Simulation summary

crystal & theory & remark & energy of reaction with all species adsorbed separately [eV] \\
\hline
reaction CH$_{2}$CHCHCO* + O* → CHCHCHCO* + OH* on the Ru(0001) surface & RPBE//rev-vdW-DF2 & not checked against measurements & 0.43 \\
reaction MoOCl$_{4}$* + Al* → MoOCl$_{3}$* + AlCl* on the Mo(110) surface & optB88-vdW//rev-vdW-DF2 & this method puts whole depositions too far uphill & -0.76 \\